| compound | symmetry | case | method | result |
|---|---|---|---|---|
| gaseous Ti(OEt)⁻ | - | triplet, anion of: ethoxotitanium | ωB97X-D3(BJ) | titanium–oxygen distance 1.906 Å |
| TS1 for Ti–O cleavage by HCl in the TiO2 cluster model Ti(OH)3-OTi(OH)3 in aqueous solution | - | 3 further explicit waters, etchant at 1 mol/L, its parts already together, a path on which the metal first binds the new group; at this point: Ti-Cl forms | B3LYP-D4/C-PCM | Ti–O distance to the leaving group 1.844 Å; abs(ν_imag) 136 cm^-1; forming Ti–Cl bond distance 3.036 Å; attack angle relative to the bond to the leaving group 83 ° |
| first intermediate in the aqueous cleavage of the Ti-O bond of Ti(OH)3-OTi(OH)3 (a cluster model of TiO2) by H2O2 (keeping its O-O bond) | - | 3 further explicit waters, etchant at 1 mol/L, a path on which the metal first binds the new group; at this point: with the bond whole and a new group other than water on the metal | B3LYP-D4/C-PCM | Ti–O distance to the leaving group 1.832 Å |
| iridium | No. 225 | Ti_Ir–O_Ir pair (with O off-center), supercell with 108 lattice sites | r2SCAN | d(Ti–O) in the lowest-energy structure found 1.87 Å |
| intermediate of the Ti(OH)3-OTi(OH)3 + F⁻ reaction (Ti–O cleavage, aqueous, TiO2 cluster model) | - | 3 further explicit waters, etchant at 1 mol/L, a path on which the metal first binds the new group; at this point: with the bond whole and a new group other than water on the metal | B3LYP-D4/C-PCM | Ti–O distance to the leaving group 1.775 Å; new-bond length d(Ti–F) 1.852 Å; angle subtended at the central atom by the added group and the leaving group 99 ° |
| third intermediate in the aqueous cleavage of the Ti-O bond of Ti(OH)3-OTi(OH)3 (a cluster model of TiO2) by HO2⁻ (keeping its O-O bond) | - | 3 further explicit waters, etchant at 1 mol/L, a path on which the metal first binds the new group; at this point: with the bond whole and a new group other than water on the metal | B3LYP-D4/C-PCM | Ti–O distance to the leaving group 1.830 Å |
| the third transition state in the aqueous cleavage of the Ti-O bond of Ti(OH)3-OTi(OH)3 (a cluster model of TiO2) by HF2⁻ | - | 3 further explicit waters, etchant at 1 mol/L, a path on which the metal first binds the new group; at this point: H transfer | B3LYP-D4/C-PCM | Ti–O distance to the leaving group 1.947 Å; abs(ν_imag) 507 cm^-1 |
| the second intermediate in the aqueous cleavage of the Ti-O bond of Ti(OH)2F-OTi(OH)3 (a cluster model of TiO2) by H3PO4 | - | 3 further explicit waters, etchant at 1 mol/L, a path on which the metal first binds the new group; at this point: with the bond whole and a new group other than water on the metal | B3LYP-D4/C-PCM | Ti–O distance to the leaving group 2.065 Å |